Calculated properties

Within r²SCAN+rVV10, La2GaAs (Cmcm) is found to have an EFG Vzz (Ga) of -4.36 ×10²¹ V/m², an electric field gradient asymmetry η at the gallium nucleus of 0.41, a Ga quadrupolar coupling magnitude of 18.0 MHz, a highest nuclear quadrupole resonance frequency of gallium of 9.27 MHz, an EFG Vzz (As) of -1.14 ×10²¹ V/m² and an electric field gradient asymmetry η at the arsenic nucleus of 0.40. CsAc2(IO6)(O2) (P2/m) was studied in r2SCAN meta-GGA, where its EFG Vzz (I) equals -5.41 ×10²¹ V/m², its electric field gradient asymmetry η at the iodine nucleus equals 0.28, its I quadrupolar coupling magnitude equals 89.9 MHz and its highest nuclear quadrupole resonance frequency of iodine equals 26.6 MHz. Within r2SCAN meta-GGA, Y3GeSe2 (Immm) is found to have an EFG Vzz (Ge) of 2.53 ×10²¹ V/m², an electric field gradient asymmetry η at the germanium nucleus of 0.54, a Ge quadrupolar coupling magnitude of 12.0 MHz, a highest nuclear quadrupole resonance frequency of germanium of 1.95 MHz, an EFG Vzz (Se) of -1.97 ×10²¹ V/m² and an electric field gradient asymmetry η at the selenium nucleus of 0.40. MnZn13 (C2/m) was studied in r2SCAN meta-GGA, where its EFG Vzz (Mn) equals -1.53 ×10²¹ V/m², its electric field gradient asymmetry η at the manganese nucleus equals 0.26, its Mn quadrupolar coupling magnitude equals 12.2 MHz and its highest nuclear quadrupole resonance frequency of manganese equals 3.61 MHz. Within r2SCAN meta-GGA, Zr3IrCu2Al3 (P-62m) is found to have an EFG Vzz (Zr) of -4.35 ×10²¹ V/m², an electric field gradient asymmetry η at the zirconium nucleus of 0.10, a Zr quadrupolar coupling magnitude of 18.5 MHz, a highest nuclear quadrupole resonance frequency of zirconium of 5.54 MHz, an EFG Vzz (Cu) of -2.01 ×10²¹ V/m² and an electric field gradient asymmetry η at the copper nucleus of 0.00. Within r2SCAN meta-GGA, K2LiTiP2 (Ibam) is found to have an EFG Vzz (P) of 3.31 ×10²¹ V/m² and an electric field gradient asymmetry η at the phosphorus nucleus of 0.36. LiRuSn4 (I4/mcm) was studied in r2SCAN meta-GGA, where its EFG Vzz (Li) equals -0.20 ×10²¹ V/m², its electric field gradient asymmetry η at the lithium nucleus equals 0.00, its Li quadrupolar coupling magnitude equals 0.190 MHz, its highest nuclear quadrupole resonance frequency of lithium equals 0.095 MHz, its EFG Vzz (Ru) equals 1.81 ×10²¹ V/m² and its electric field gradient asymmetry η at the ruthenium nucleus equals 0.00. K2S (P63/mmc) was studied in r²SCAN+rVV10, where its EFG Vzz (S) equals 0.28 ×10²¹ V/m², its electric field gradient asymmetry η at the sulfur nucleus equals 0.00, its S quadrupolar coupling magnitude equals 0.462 MHz and its highest nuclear quadrupole resonance frequency of sulfur equals 0.231 MHz. Li2SrYF8 (I-4) was studied in r2SCAN meta-GGA, where its EFG Vzz (Sr) equals -5.02 ×10²¹ V/m², its electric field gradient asymmetry η at the strontium nucleus equals 0.00, its Sr quadrupolar coupling magnitude equals 37.1 MHz, its highest nuclear quadrupole resonance frequency of strontium equals 6.18 MHz, its EFG Vzz (Y) equals -3.54 ×10²¹ V/m² and its electric field gradient asymmetry η at the yttrium nucleus equals 0.00. Sr2CoPtN (P4/mmm) was studied in r2SCAN meta-GGA, where its EFG Vzz (Sr) equals -10.3 ×10²¹ V/m², its electric field gradient asymmetry η at the strontium nucleus equals 0.78, its Sr quadrupolar coupling magnitude equals 75.8 MHz, its highest nuclear quadrupole resonance frequency of strontium equals 12.0 MHz, its EFG Vzz (Co) equals -0.11 ×10²¹ V/m² and its electric field gradient asymmetry η at the cobalt nucleus equals 0.19. W4Mo3Cr (P4/mmm) was studied in r2SCAN meta-GGA, where its EFG Vzz (Cr) equals -1.80 ×10²¹ V/m², its electric field gradient asymmetry η at the chromium nucleus equals 0.00, its Cr quadrupolar coupling magnitude equals 6.52 MHz and its highest nuclear quadrupole resonance frequency of chromium equals 3.26 MHz. Within r2SCAN meta-GGA, AlNb3(AsO4)6 (R3) is found to have an EFG Vzz (Al) of 0.033 ×10²¹ V/m², an electric field gradient asymmetry η at the aluminum nucleus of 0.00, an Al quadrupolar coupling magnitude of 0.118 MHz and a highest nuclear quadrupole resonance frequency of aluminum of 0.035 MHz.